Simulation summary

tungsten [Pm-3n], one phosphorus atom captured by a single vacancy, energetically favoured W site, P bonded to 10 W, with vacancy creation, P2 gas as P source by RPBE on rescaled r²SCAN geometries (remark: not checked against measurements) -> solution energy (without zero-point energy) 0.28 eV, solution energy (with zero-point energy from r2SCAN) 0.30 eV
one additional Ir atom in a densified amorphous SiO2 network, charge state 0, ground-state site in each structural model, averaged over models by DFT (r2SCAN) (remark: not checked against measurements; the glass is a bond-switching model) -> solution energy (against bulk Ir) 4.77 eV, solution energy (against a free Ir atom) -2.34 eV
Ru2Al3 [I4/mmm], substitutional Cu impurity at the Ru site, Δμi ≤ 0 and vacancy E_f ≥ 0 as the only bounds on the rich limits, no limits from other compounds by DFT (r2SCAN) (remark: not checked against measurements) -> solution energy (Ru-rich, Cu from bulk Cu) 1.21 eV, solution energy (Al-rich, Cu from bulk Cu) -0.70 eV
interstitial Rh in amorphous ZrO2, charge state q = -1, electron chemical potential at midgap, average over the cells' most stable sites by HSE06 on r²SCAN geometries (remark: not checked against measurements; a learned potential made the glass) -> solution energy (against a free Rh atom) -1.17 eV
titanium nitride [Fm-3m], substitutional Rh impurity at the N site by optB86b-vdW on r²SCAN geometries (remark: not checked against measurements) -> solution energy (against bulk Rh and N2) 6.87 eV
interstitial Ta in amorphous Si2N2O, charge state 0, ground-state site in each structural model, averaged over models by DFT (r2SCAN) (remark: not checked against measurements; a learned potential made the glass; the guest binds to a flaw of the glass in some cells) -> solution energy (against bulk Ta) 1.90 eV, solution energy (against a free Ta atom) -6.02 eV
Ta2AlC [P63/mmc], substitutional Sc impurity at the Al site by optB86b-vdW on r²SCAN geometries (remark: not checked against measurements) -> solution energy (against bulk Sc and bulk Al) 0.68 eV
Ta4N5 [I4/m], substitutional Y impurity at the Ta site, Δμi ≤ 0 and vacancy E_f ≥ 0 as the only bounds on the rich limits, no limits from other compounds by DFT (r2SCAN) (remark: not checked against measurements) -> solution energy (Ta-rich, Y from bulk Y) -0.51 eV, solution energy (N-rich, Y from bulk Y) -2.47 eV
MgAl2O4 (amorphous), one Kr atom, lowest-energy interstitial site of one cell, centre 2.12 Å from the nearest pristine host atom, shortest contact with the host Kr···O 2.61 Å by r²SCAN on r²SCAN+rVV10 geometries (remark: not checked against measurements; a learned potential made the glass; bonds of the glass change) -> solution energy (from the free gas, negative if bound) 2.44 eV
interstitial Y in amorphous Si3N4, charge state q = +2, electron chemical potential at midgap, average over the cells' most stable sites by DFT (r2SCAN) (remark: not checked against measurements; a learned potential made the glass; the guest binds to a flaw of the glass in some cells; charge or spin leaves the guest in some cells; the glass settled further in some cells) -> solution energy (against bulk Y) -0.82 eV
trinickel silicide [Pm-3m], substitutional Ge impurity at the Ni site by RPBE on r²SCAN geometries (remark: not checked against measurements) -> solution energy (against bulk Ge and bulk Ni) 0.67 eV
zirconium diboride [P6/mmm], substitutional In impurity at the B site, Δμi ≤ 0 and vacancy E_f ≥ 0 as the only bounds on the rich limits, no limits from other compounds by PBEsol on r²SCAN geometries (remark: not checked against measurements; may not be converged with the cell's size) -> solution energy (Zr-rich, In from bulk In) 4.98 eV, solution energy (B-rich, In from bulk In) 6.60 eV
TiTaN2 [I41/amd], F at a vacancy trap on the N sublattice, F surrounded by 3 Ta + 3 Ti + 12 N, incl. vacancy formation, μ_F from gaseous F2, μ_N of the removed atom from elemental N by DFT (r2SCAN) (remark: not checked against measurements; the real crystal is probably full of vacancies, unlike this ideal one) -> solution energy (without zero-point energy) -0.38 eV, solution energy (with zero-point energy) -0.38 eV
tungsten disilicide [I4/mmm], interstitial Ge atom by DFT (r2SCAN) (remark: not checked against measurements; may not be converged with the cell's size; it pushes an atom of Si off its site) -> solution energy (against bulk Ge) 7.02 eV
dinickel silicide [Pnma], S at a vacancy trap on the Si sublattice, relative to the defect-free crystal, S adjacent to 9 Ni, H2S as S source and H2 as by-product, pure Si as reservoir for the removed Si by DFT (r2SCAN) (remark: not checked against measurements) -> solution energy (without zero-point energy) 2.09 eV, solution energy (with zero-point energy) 2.00 eV
RuTi [Pm-3m], substitutional Pd impurity at the Ru site by optB86b-vdW on r²SCAN geometries (remark: not checked against measurements) -> solution energy (against bulk Pd and bulk Ru) 0.76 eV
diniobium nitride [P-31m], substitutional Hf impurity at the Nb site, Δμi ≤ 0 and vacancy E_f ≥ 0 as the only bounds on the rich limits, no limits from other compounds by PBEsol on r²SCAN geometries (remark: not checked against measurements) -> solution energy (Nb-rich, Hf from bulk Hf) -0.57 eV, solution energy (N-rich, Hf from bulk Hf) -2.18 eV
titanium silicon carbide [P63/mmc], substitutional La impurity at the Si site by RPBE on r²SCAN geometries (remark: not checked against measurements) -> solution energy (against bulk La and bulk Si) 2.80 eV
nickel disilicide [Fm-3m], substitutional La impurity at the Ni site, Δμi ≤ 0 and vacancy E_f ≥ 0 as the only bounds on the rich limits, no limits from other compounds by DFT (r2SCAN) (remark: not checked against measurements) -> solution energy (Ni-rich, La from bulk La) 5.59 eV, solution energy (Si-rich, La from bulk La) 5.25 eV
HfN [Fm-3m], Os on Hf's site, rich limits set by the pure elements or spontaneous vacancies, ignoring other compounds by DFT (r2SCAN) (remark: not checked against measurements) -> solution energy (Hf-rich, Os from bulk Os) 5.00 eV, solution energy (N-rich, Os from bulk Os) 4.12 eV
divanadium nitride [P-31m], substitutional Pt impurity at the N site, most stable of the symmetry-inequivalent sites, chemical-potential limits from the pure elements or the onset of spontaneous vacancies, other compounds neglected by RPBE on r²SCAN geometries (remark: not checked against measurements) -> solution energy (V-rich, Pt from bulk Pt) 3.08 eV, solution energy (N-rich, Pt from bulk Pt) 5.63 eV
tantalum carbide [Fm-3m], interstitial Na atom by optB86b-vdW on r²SCAN geometries (remark: not checked against measurements) -> solution energy (against bulk Na) 10.99 eV
vanadium aluminum carbide [P63/mmc], interstitial B atom, most favorable position, B surrounded by 3 Al and 3 V atoms, supplied by B2H6 decomposition with H2 evolution by PBEsol on rescaled r²SCAN geometries (remark: not checked against measurements) -> solution energy (without zero-point energy) 1.86 eV, solution energy (with zero-point energy from r2SCAN) 1.52 eV
an extra Ni atom in amorphous GeO2, charge 0, mean over cells' lowest sites by DFT (r2SCAN) (remark: not checked against measurements; a learned potential made the glass) -> solution energy (against bulk Ni) 0.76 eV, solution energy (against a free Ni atom) -3.83 eV
Ta5N6 [P63/mcm], interstitial Li atom by PBEsol on r²SCAN geometries (remark: not checked against measurements) -> solution energy (against bulk Li) -1.10 eV
Si40O70 model of amorphous SiOₓ with x = 1.75, one He atom, lowest-energy interstitial site of one cell, centre 3.09 Å from the nearest pristine host atom, shortest contact with the host He···O 3.10 Å by r²SCAN on r²SCAN+rVV10 geometries (remark: not checked against measurements; the glass is a bond-switching model) -> solution energy (from the free gas, negative if bound) -0.01 eV
an extra Rh atom in amorphous MgSiO3, charge +2, Fermi level at mid-gap, mean over cells' lowest sites by PBEsol on r²SCAN geometries (remark: not checked against measurements; a learned potential made the glass; the glass settled further in some cells) -> solution energy (against bulk Rh) 4.33 eV, solution energy (against a free Rh atom) -2.34 eV
Mo3Al [Pm-3n], substitutional Cd impurity at the Al site by PBEsol on r²SCAN geometries (remark: not checked against measurements) -> solution energy (against bulk Cd and bulk Al) 2.19 eV
interstitial La in amorphous Ru37Ta37N26, largest-void insertion with ionic relaxation, mean of the per-site values by PBEsol on r²SCAN geometries (remark: not checked against measurements; a learned potential made the glass) -> solution energy (against bulk La) 0.08 eV
interstitial Au in amorphous SiO2, charge state q = +1, electron chemical potential at midgap, average over the cells' most stable sites by DD-PBE0 on r²SCAN geometries (remark: not checked against measurements; a learned potential made the glass) -> solution energy (against a free Au atom) -0.57 eV
platinum dialuminide [Fm-3m], substitutional Na impurity at the Al site, Δμi ≤ 0 and vacancy E_f ≥ 0 as the only bounds on the rich limits, no limits from other compounds by PBEsol on r²SCAN geometries (remark: not checked against measurements) -> solution energy (Pt-rich, Na from bulk Na) 0.72 eV, solution energy (Al-rich, Na from bulk Na) 2.01 eV
zirconium nitride [Fm-3m], substitutional Ir impurity at the Zr site by optB86b-vdW on r²SCAN geometries (remark: not checked against measurements) -> solution energy (against bulk Ir and bulk Zr) 5.75 eV